La4Si2O7Se3 (I41/amd, No. 141), vanadium replacing La, Wyck. 16h, x/a = 0, y/b = 0.01, z/c = 0.33 by r2SCAN with HSE06 band edges -> emission bandwidth at 300 K for electron capture by a center of charge 0 0.48 eV
cubic yttrium sesquioxide, Ge-Ca pair (Ge_Y–Ca_Y) by HSE -> pair binding energy (Ca_Y× + Ge_Y• → (Ca_Y-Ge_Y)•, positive means attraction) 0.78 eV, pair binding energy (Ca_Y′ + Ge_Y• → (Ca_Y-Ge_Y)×, positive means attraction) 0.42 eV, pair binding energy (Ca_Y′ + Ge_Y′ → (Ca_Y-Ge_Y)′′, positive means attraction) -0.18 eV
CdInPSe (R3m, No. 160), Se-on-P antisite by HSE -> ε(+/0) − Ev 1.35 eV, Ec − ε(+/0) 0.01 eV
scheelite-type ScVO4 (I41/a), interstitial V by r2SCAN with HSE06 band edges (remark: further charges may be stable) -> N_unpaired (q = +5) 0.00, N_unpaired (q = +3) 2, N_unpaired (q = +2) 1, N_unpaired (q = +1) 2
4H-carborundum, interstitial W atom by DD-RSH-CAM -> ε(+/0) − Ev 2.07 eV
PtVTe5 (platinum vanadium telluride) (Cmcm, No. 63) by r2SCAN+rVV10 -> abs(m_spin) on V (SOC) 1.02 μB
C18H30CdN4O6S2 (P-1, No. 2), (001)-oriented surface, outermost layer H, subsurface 2 H, OH, H and C2H2 by r2SCAN+rVV10 -> mean of the two principal surface stresses (tension positive) 0.1 N/m
scheelite-type BaWO4 (I41/a) by r²SCAN -> E_f -2.9 eV/atom [lab value: formation enthalpy -1703 kJ/mol (298 K)]